DFT results

At the MS-PBEl level, MoTa3 (P-1, No. 2) shows a density of states within about 0.4 eV of the Fermi level of 1.028 states/eV per atom. At the HSE03 level, a rhodium-on-iridium substitution in IrYAsO (P4/nmm, No. 129) (on 1 of 8 sublattice sites) shows a density of states within about 0.4 eV of the Fermi level of 0.255 states/eV per atom. At the r²SCAN level, Al2Au3 (R-3m, No. 166) shows a density of states within about 0.4 eV of the Fermi level of 0.304 states/eV per atom. At the vdW-DF2 level, a silver-on-platinum substitution (next to 8 Pt, 2 Sb and 2 Zn) in ZnPt6Sb (P4/mmm, No. 123) (on 1 of 24 sublattice sites) shows a density of states within about 0.4 eV of the Fermi level of 0.586 states/eV per atom. At the HSE06 level, W6PtNi (P4/mmm) shows a density of states within about 0.4 eV of the Fermi level of 0.617 states/eV per atom. At the LDA level, a neutral vanadium vacancy in VTi2CN2 (I4mm, No. 107) (supercell size: 30 atoms) shows a density of states within about 0.4 eV of the Fermi level of 0.348 states/eV per atom. At the SCAN+rVV10 level, Zn substituting for Al (next to 4 Co and 4 Ti) in TiTaCo2Al4 (P4mm) (6.25% Zn) shows a density of states within about 0.4 eV of the Fermi level of 0.639 states/eV per atom. At the PBEsol level, a neutral oxygen interstitial defect in PtRu (P4/mmm, No. 123) (supercell size: 32 atoms) shows a density of states within about 0.4 eV of the Fermi level of 1.299 states/eV per atom. At the r2SCAN+rVV10 level, Ti2ScLaO6 (R3, No. 146) shows a density of states within about 0.4 eV of the Fermi level of 0.417 states/eV per atom, a spin polarisation near the Fermi level of 96.86 % and a largest spin moment on one atom of 0.952 μB. According to rVV10, NiTa3 (Pm-3n, No. 223) has a density of states within about 0.4 eV of the Fermi level of 1.025 states/eV per atom. At the PBEsol level, a neutral tin vacancy in SnFe3Hf2 (P63/mmc, No. 194) (supercell size: 36 atoms) shows a density of states within about 0.4 eV of the Fermi level of 0.735 states/eV per atom, a spin polarisation near the Fermi level of -11.24 %, a net spin moment of the cell of 24.24 μB and a largest spin moment on one atom of 1.845 μB. At the r2SCAN+SOC level, a gallium-on-germanium substitution in IrTiGe (P-62c, No. 190) (on 1 of 12 sublattice sites) (remark: doubtful: the average over energy may be far from the value at the Fermi level itself, and can even change the other way) shows a density of states within about 0.4 eV of the Fermi level of 0.375 states/eV per atom. At the BEEF-vdW level, Nb substituting for Ta (site 1 of 2) in HfTa3C4 (I4/mmm) (1 in 12) shows a density of states within about 0.4 eV of the Fermi level of 0.292 states/eV per atom. According to r²SCAN, a cobalt-on-manganese substitution in MnTaB4 (P6/mmm, No. 191) (on 1 of 8 sublattice sites) (remark: doubtful) has a density of states within about 0.4 eV of the Fermi level of 0.247 states/eV per atom, a spin polarisation near the Fermi level of 7.59 %, a net spin moment of the cell of 3.565 μB and a largest spin moment on one atom of 2.595 μB. According to PBEsol, a neutral molybdenum vacancy (next to 3 Se and 3 Te) in MoTaSe2Te2 (P3m1, No. 156) (supercell size: 36 atoms) has a density of states within about 0.4 eV of the Fermi level of 0.682 states/eV per atom. According to PBEsol, a neutral arsenic vacancy in AlIn2PAs2 (P-3m1, No. 164) (supercell size: 24 atoms) has a density of states within about 0.4 eV of the Fermi level of 0.344 states/eV per atom. At the r²SCAN level, ThSi2-type yttrium disilicide shows a density of states within about 0.4 eV of the Fermi level of 0.382 states/eV per atom. According to r²SCAN, Nb5Si4 (P63/mcm, No. 193) has a density of states within about 0.4 eV of the Fermi level of 0.497 states/eV per atom. At the rev-vdW-DF2 level, a neutral niobium-on-tungsten antisite (next to 2 Nb, 2 Ta and 4 W) in W5Nb2Ta3 (P2/m, No. 10) (supercell size: 40 atoms) shows a density of states within about 0.4 eV of the Fermi level of 0.789 states/eV per atom. According to HSE06, Cd4Mg4S4Te3Se (I4/mmm, No. 139) has a density of states within about 0.4 eV of the Fermi level of 0.074 states/eV per atom. According to PBEsol, SnPd9Hf2 (P4/mmm, No. 123) has a density of states within about 0.4 eV of the Fermi level of 0.158 states/eV per atom. According to r²SCAN, a platinum-on-rhodium substitution in Zn7Rh (Fm-3m, No. 225) (on 1 of 4 sublattice sites) has a density of states within about 0.4 eV of the Fermi level of 0.284 states/eV per atom. According to PBEsol, a gallium-on-aluminum substitution in Al4CuPd2 (P4/mmm, No. 123) (on 1 of 16 sublattice sites) has a density of states within about 0.4 eV of the Fermi level of 0.300 states/eV per atom. According to r²SCAN, Co3PdSiGe3 (Cm, No. 8) has a density of states within about 0.4 eV of the Fermi level of 0.531 states/eV per atom. According to rMS-RPBEl, a tungsten-on-molybdenum substitution in A15 PtMo3 (Pm-3n, No. 223) (on 1 of 24 sublattice sites) has a density of states within about 0.4 eV of the Fermi level of 0.996 states/eV per atom. According to PBEsol, a neutral tungsten vacancy in Pd2W (Immm, No. 71) (supercell size: 27 atoms) has a density of states within about 0.4 eV of the Fermi level of 0.629 states/eV per atom. At the r²SCAN level, a neutral nitrogen self-interstitial in NbZr4CN4 (Cm, No. 8) (supercell size: 30 atoms) shows a density of states within about 0.4 eV of the Fermi level of 0.302 states/eV per atom. At the HSE06 level, a neutral tin-on-gold antisite (11-fold site) in Sn2Au3Ca2 (C2/m, No. 12) (supercell size: 42 atoms) shows a density of states within about 0.4 eV of the Fermi level of 0.244 states/eV per atom. According to r2SCAN+SOC, TaNbW2 (P4/mmm) has a density of states within about 0.4 eV of the Fermi level of 0.749 states/eV per atom. At the MS-PBEl level, a bromine-on-boron substitution (site 2 of 3) in yttrium tetraboride (P4/mbm, No. 127) (x_Br = 6.25%) shows a density of states within about 0.4 eV of the Fermi level of 0.213 states/eV per atom. According to r²SCAN, MoTi2Sb (P4/mmm, No. 123) has a density of states within about 0.4 eV of the Fermi level of 0.658 states/eV per atom. According to r2SCAN+SOC, a neutral antimony-on-gallium antisite (site 6 of 6) in AlGa3N2Sb2 (P1, No. 1) (supercell size: 32 atoms) has a density of states within about 0.4 eV of the Fermi level of 0.200 states/eV per atom.